Simulation summary

MnPt3Se8 (R-3m), (0001) surface, ending in 4 Se over MnPt3
functional: r2SCAN+rVV10
surface energy: 0.17 J/m2

Mn₂ZnTe₄ (Fd-3m), (111)-oriented surface, top layer half a plane of Mn, then Zn
functional: r2SCAN+rVV10
surface energy: 0.57 J/m2

Si₂ON₂ (Cmc2₁), (110)-oriented surface, top layer SiN, then O
functional: r2SCAN
surface energy: 2.03 J/m2

BaPt2InSn (P21/m), (010) surface, ending in BaPt2InSn over BaPt2InSn
functional: r2SCAN
surface energy: 0.80 J/m2

Sr₅As₃O₁₂F (P6₃/m), (10-11)-oriented surface, top layer half a plane of O, then Sr, O, half a plane of O and SrAsO
functional: r2SCAN
surface energy: 0.75 J/m2

hexagonal FeGe (P6/mmm), (0001) surface, ending in half a plane of Ge over Fe3Ge
functional: r2SCAN
surface energy: 1.19 J/m2

OsBr4 (Pbca), (010) surface, ending in half a plane of Br over half a plane of Br and Os
functional: r2SCAN+rVV10
surface energy: 0.16 J/m2

Cr₅Ba₅O₁₄ (P-3m1), (10-10)-oriented surface, top layer Ba₂CrO₂, then O
functional: r2SCAN
surface energy: 1.04 J/m2

Al₄GaCuSe₈ (P-42m), (103)-oriented surface, top layer 2 Se, then 2 Al
functional: r2SCAN
surface energy: 0.58 J/m2

Ga₂Ni₄La₃ (C2/m), (010)-oriented surface, top layer Ga2Ni4La3, then Ga2Ni4La3
functional: r2SCAN
surface energy: 1.23 J/m2

AlPdPt₂ (Fmmm), (111)-oriented surface, top layer Pt, then PtAl
functional: r2SCAN
surface energy: 1.76 J/m2

SmSF (P4/nmm), (001)-oriented surface, top layer S, then Sm
functional: r2SCAN
surface energy: 0.58 J/m2

ZnHf₂ (I4/mmm), (103)-oriented surface, top layer ZnHf2, then ZnHf2
functional: r2SCAN
surface energy: 1.91 J/m2

NaBS₂ (R-3c), (11-20)-oriented surface, top layer Na₂S, then S
functional: r2SCAN
surface energy: 0.27 J/m2

TiCaGeO₅ (C2/c), (110)-oriented surface, top layer O, then CaGeO
functional: r2SCAN
surface energy: 1.10 J/m2

CoWP₂ (P6₃/mmc), (10-14)-oriented surface, top layer P, then P and W₂Co₂
functional: r2SCAN
surface energy: 1.85 J/m2